r²SCAN gives Cd4BeS5 in I-4, tetragonal a volume of 22.6 Å³ per atom. PBEsol gives Th5AsS4 in Immm a magnetic moment of 0.00 μB per atom.